Computed values

Rb2HfO3(001) surface in Cmce by r2SCAN meta-GGA -> specific surface energy 0.34 J/m2